{"formula": "H2 precursor or reactant on an unpassivated β-Si3N4(0001) surface", "case": "coverage 0.67 per nm², reacted: split into H (on N) and H (on Si), 1 H-H bond opened", "xc": "r2SCAN+rVV10", "remark": "the surface is metastable, as it has a lower form", "net Bader charge on the adsorbate's original atoms [e]": -0.27, "adsorbate-induced shift of the vacuum level [eV]": -0.13}